Calculated properties

formula; space group; case; functional; remark; result
monoclinic ZrO2; -; Bi dopant on a Zr site, net spin 0 μB at charge +1 and 1 μB at charge 0; DD-r2SCAN + one-dimensional multiphonon theory with HSE06 coupling; "one charge is never the lowest (negative U); the host also self-traps holes; other routes probably dominate; depends on where the coupling is taken; such values missed their lab check badly, and real capture can be far faster"; direct non-radiative multiphonon capture cross-section for holes at 300 K, defect initially in charge state 0 1.3e-21 cm²
hexagonal La2O3; P-3m1; N dopant on an O site paired with a H interstitial defect, charge -1, spin 1/2, on the O site with 6 La at a mean 2.73 Å, about C3v symmetry; r2SCAN on HSE06 geometries; this charge is never the stable one; "summed spin population Σρ(H) 0.18 electrons; summed spin population Σρ(La) 0.44 electrons; summed spin population Σρ(N) 0.05 electrons; summed spin population Σρ(O) 0.34 electrons"
anatase TiO2; -; vanadium dopant on a Ti site, net spin 1 μB at charge +2 and 0 μB at charge +1; r²SCAN; "the same atoms are lower as another defect; one charge would lose its carrier to a band; such energies were too low in their lab check"; photon energy of vertical emission on electron capture at charge +2, if radiative 1.42 eV
a-InGaZnO4 obtained at a quenching rate of 3 K ps⁻¹; -; "In atom (bonded to 5 O; 3.77 Å from the defect) at an O vacancy (charge +2; the missing O was bonded to 2 Ga and 2 Zn; nearest metals Ga at 2.1 Å, Zn at 2.2 Å, Zn at 2.3 Å, Ga at 2.4 Å and In at 3.4 Å)"; HSE06 on r2SCAN geometries; "such values missed their lab check, which had only other elements; a learned potential made the glass"; QCC C_Q for In-115 -269 MHz
B1 N1; F-43m; Ta interstitial defect; r²SCAN; the guest may have taken a host atom's site; "net atomic charge of Ta from Bader analysis, defect charge state +3 2.42 e; net atomic charge of Ta from Bader analysis, defect charge state +1 2.12 e; net atomic charge of Ta from Bader analysis, defect charge state 0 2.02 e"
gallium zinc oxide (amorphous, 1 Ga per 5 Zn); -; "Zn atom (bonded to 4 O; 3.93 Å from the defect) at an O vacancy holding one H (charge +1; as H on metal; the missing O was bonded to 1 Ga and 2 Zn; nearest metals Zn at 1.7 Å, Zn at 1.9 Å, Ga at 2.4 Å, Zn at 2.8 Å and Zn at 2.8 Å)"; HSE06 on r2SCAN geometries; "such values missed their lab check; a learned potential made the glass"; ⁶⁷Zn C_Q 34.3 MHz
bare WC(0001), ending in W; -; ordered monolayer of the thiol C6H6S (R-SH → RS* + ½ H2, R = phenyl); optB88-vdW on rev-vdW-DF2 geometries; "this kind of calculation missed its lab check; at one density or more, a ring has leant over, and binds through its carbons"; coverage Γ of lowest E per molecule (tested at 3.42, 3.9 and 4.55) 3.90 molecules/nm²
indium gallium oxide (amorphous, 3 In per 1 Ga); -; O atom (bonded to 3 In at 2.06 to 2.17 Å), defect-free, quenched sample 8; HSE06 on r2SCAN geometries; "such values missed their lab check; a learned potential made the glass"; ¹⁷O quadrupolar coupling constant C_Q -3.43 MHz
β-Ga2O3; -; Ca dopant on a Ga site paired with a Ge dopant on a Ga site, charge +1, spin 1/2, on the Ga site with 4 O at a mean 1.84 Å and the Ga site with 6 O at a mean 2.00 Å, about C1 symmetry, nucleus: Ge with 4 O at 1.73 to 1.77 Å, part of the defect, 4.85 Å from the atom with the most spin; PBEsol on HSE06 geometries; the isotropic part lacks core polarization; "isotropic hyperfine coupling A_iso of the ⁷³Ge nucleus 0.03 MHz; ⁷³Ge axial hyperfine parameter b (defined by A∥ = a + 2b) -0.02 MHz"
O vacancy with added H near the amorphous HfO2/amorphous Al2O3 interface; -; 5.0 Å into the amorphous Al2O3 from interface 1; HSE06; "one site in one model; the defect moves or rebonds away from this site; an unsure charge correction; a lower structure may be missing; the passivant doesn't stay bonded at the defect; includes a wider rearrangement of the stack; its depth differs with its charge; not checked against measurements"; "binding energy of H relative to a free H atom (positive if bound), Fermi level at the VBM of amorphous HfO2 5.29 eV; H binding energy with EF at midgap of a-HfO2 (free-atom reference, positive = bound) 2.51 eV"
solid Co2(C8H17N2)4 (C8H17N2 has SMILES CC[N-]C(C)=NC(C)(C)C); -; molecular crystal, space group P21/c, 4 formula units per primitive cell; rev-vdW-DF2; -; "⟨Co–N⟩ 2.033 Å; closest approach of hydrogen atoms in different molecules 2.12 Å; nearest C–H distance between neighboring molecules 2.75 Å; closest approach of carbon atoms in different molecules 3.58 Å"
initially clean NbN(100) with 2.6 nm⁻² of N replaced, each by 3 Cl; -; reaction N(surface) + 3/2 Cl2(g) → 3 Cl(surface) + 1/2 N2(g), 0.78 nm² cell; RPBE//r2SCAN+rVV10; not checked against measurements; coverage-averaged reaction energy, 0 → this coverage -4.13 eV
Si2 Ta1; P6222; Sn interstitial defect; optB86b-vdW on r2SCAN geometries; "not checked against measurements; it pushes an atom of Si off its site"; dissolution energy of Sn, referenced to bulk Sn 5.46 eV
near-interface H_i at the GaN(0001)/Al2SiO5 interface; -; 2.8 Å into the amorphous Al2SiO5 from interface 2, the N face, (000-1), of GaN against Al2SiO5, bonded to 1 O at charge +1, bonded to 1 Al at charge -1, Fermi level at the VBM of GaN, against H2 molecules; HSE06; "one site in one model; not checked against measurements"; formation energy of the 0 charge state 2.36 eV
hydroxyl-terminated bixbyite In2O3(111) with 3.4 bridging OH groups per square nanometer; -; "N atom (in C8H25HfN4; bonded to 2 C and Hf, and to In of the surface) of reacted Hf(NMe2)4 (turned into C8H25HfN4 (with H from the slab, on In and O)), coverage 0.56 per nm²"; HSE06 ΔSCF on r2SCAN+rVV10 geometries; "not checked against measurements; other products may be lower"; N 1s XPS peak shift in binding energy, with N bonded to 2 C and one Hf in vapor-phase Hf(NMe2)4 set to zero -0.86 eV
S-doped Σ5 (210)[001] symmetric tilt grain boundary of bcc W; -; one solute atom per 0.90 nm²; PBEsol; only its sign in r2SCAN was checked against measurements; solute-induced change in the work of separation per solute atom in the Rice-Wang model, solute staying where cleavage leaves it (negative = embrittling) -2.24 eV
Al1 N1; -; Hf dopant on an Al site paired with a N vacancy defect, net spin 0 μB at charge +2 and 1 μB at charge +1; HISS; "the pair isn't bound at some charges; such barriers missed their lab check, and real ones can be far lower"; "electron capture barrier from Marcus theory (initial charge state +2) 2.02 eV; Eb,p (classical, CC diagram, q = +1 before capture) 2.35 eV; Marcus barrier for hole capture in charge state +1 2.06 eV"
rutile SnO2(110) fluorinated to a coverage of 9.3 F atoms/nm²; -; reaction SnI* + 3 F* → Sn vacancy + SnF3I(g) at a top Sn atom (originally bonded to 5 O and 1 F), 1.29 nm² cell; RPBE//r2SCAN+rVV10; "not checked against measurements; sensitive to the slab's thickness"; desorption energy of the etching product 2.16 eV
OH-containing amorphous SiO2 (OH/Si molar ratio 1/6, cell composition Si36O75H6); -; reaction Si-OH + H2S → Si-SH + H2O of one molecule with one Si-OH bond, at one 1.61 Å bond picked for a low transition state, with the attacked Si bonded to 4 O, and the leaving O to 1 H and 1 Si at an angle of 119° to the bond; transition-state theory on r2SCAN+rVV10; "not checked against measurements; the glass is a bond-switching model; may be several orders of magnitude too high; the highest of 2 saddles; no tunnelling or back reaction"; "log10 rate coefficient (s⁻¹, molecule already at the bond, 25 °C) -17.9; log₁₀ of the pseudo-first-order rate constant per bond in s⁻¹, in equilibrium with gas at 1 bar and 25 °C -18.0"
a-Hf0.5Zr0.5O2-coated a-SiO2; -; "Hf atom (bonded to 6 O at 1.97 to 2.51 Å; 2.6 Å from the defect's centre; 0.7 Å into the amorphous Hf0.5Zr0.5O2 from the interface) at an O vacancy (charge +2; 2.7 Å into the amorphous Hf0.5Zr0.5O2 from the interface) in a stack"; r2SCAN ΔSCF on HSE06 geometries; "atoms' shifts narrowly missed their lab check; one small model of the interface; includes a wider rearrangement of the stack; atoms move off their sites; the frozen core made Hf's shifts 21% too large in test molecules"; Hf 4f binding energy shift relative to the average inside the defect-free amorphous Hf0.5Zr0.5O2 0.88 eV
clean (001)-oriented monoclinic HfO2 surface; -; "surface Hf atom (bonded to 5 O, and to P of the adsorbate; 0.9 Å below the adsorbate-free surface's top heavy atom) beside intact adsorbed PH3, coverage 0.95 per nm²"; r2SCAN ΔSCF on r2SCAN+rVV10 geometries; "its lab check passed, but had no case like this; the surface is metastable, as it has a lower form; its calibration, in a metal, may not carry over; less sure for a transition metal in a compound"; BE(Hf 4f7/2) relative to E_vac of the surface prior to adsorption (single-line experimental calibration) 22.06 eV
α-quartz GeO2; P3121; B migration by the interstitial mechanism, path: the lowest for long-range travel along one line, charge +3; HSE06; "depends on the cell's size; a rival form or path lies close; not checked against measurements"; "minimum eigenvalue of ΔPij = Pij(saddle) − ⟨Pij(ground state)⟩, averaged over orientations, P being the elastic dipole tensor (positive for expansion) -3.6 eV; middle eigenvalue of ΔP = P_saddle − ⟨P_ground state⟩, with ⟨ ⟩ the average over orientations (positive for lattice expansion) 1.8 eV; max. principal value of the migration dipole tensor, transition state minus orientational average of the ground state (> 0 for expansion) 6.4 eV"
gas-phase dissociative ionization e⁻ + Cr(CO)4(CNMe) → Cr(CO)3(CNMe)⁺ + CO + 2 e⁻; -; CNMe: methyl isocyanide; B2GP-PLYP-D3(BJ)//ωB97X-D3(BJ); "this method's mean absolute error is over its lab check's limit; a ground state's spin is unsure"; thermochemical threshold Eth(0 K) 8.99 eV
the reaction H2O* → OH* + H* on Rh(211) precovered with 1.7 acac per nm²; -; 1.78 nm² cell, acac: acetylacetonate; harmonic transition-state theory on rev-vdW-DF2; "this method missed its lab check on clean surfaces' barriers; any barrier to entering the layer is left out"; base-10 logarithm of the reaction probability per incident gas molecule at 300 °C, if not blocked by the layer -2.4